First-principles data

Formula	Symmetry	System	Theory	Remark	Distance from Mo to C (the 3rd to 4th nearest C among the neighbors of Mo and of its starting site) [Å]	Stretching force constant between Mo and C (the 3rd to 4th nearest C among the neighbors of Mo and of its starting site) [eV/Å²]	Distance from Mo to Si (the 4th to 5th nearest Si among the neighbors of Mo and of its starting site) [Å]	Stretching force constant between Mo and Si (the 4th to 5th nearest Si among the neighbors of Mo and of its starting site) [eV/Å²]	Distance from Mo to Si (the 6th nearest Si among the neighbors of Mo and of its starting site) [Å]	Stretching force constant between Mo and Si (the 6th nearest Si among the neighbors of Mo and of its starting site) [eV/Å²]
4H-SiC	P63mc	Mo on C's site, 4H polytype, hexagonal (h) C site, charge +2, Mo relaxed off the site, like an interstitial beside a vacancy	DFT-PBEsol	from a small supercell, whose images affect the defect strongly	2.37	4.1	2.43	8.5	3.36	-2.6